formula; symmetry; case; method; remark; result
InGaZnO4; P2/m; Sn on In's site next to a vacancy of Zn, an ordered alloy; PBE0; "the host may rearrange around Sn_In–v_Zn(+1); Sn_In–v_Zn can rearrange into a lower defect; the host may rearrange around v_Zn(0)"; complex binding energy (> 0 is attractive) for Sn_In^1+ + V_Zn^0 → (Sn_In–V_Zn)^1+ 0.08 eV
GaAs; -; O_As-Cu_Ga associate; HSE06; -; "complex binding energy (> 0 is attractive) for EF at the VBM 0.80 eV; complex binding energy (> 0 is attractive) for EF at midgap 1.27 eV; complex binding energy (> 0 is attractive) for neutral pair from neutral constituents 1.84 eV"
sinoite (Si2N2O); -; P_Si-Al_Si associate; HSE06; some electrons of P_Si(-3) may be the host's own; complex binding energy (> 0 is attractive) for EF at the CBM -1.56 eV
GaN; -; Ge_Ga-Ge_Ga associate; HSE06; -; "complex binding energy (> 0 is attractive) for EF at the VBM -0.51 eV; complex binding energy (> 0 is attractive) for EF at midgap -0.51 eV; complex binding energy (> 0 is attractive) for EF at the CBM -0.51 eV; complex binding energy (> 0 is attractive) for neutral pair from neutral constituents -0.51 eV"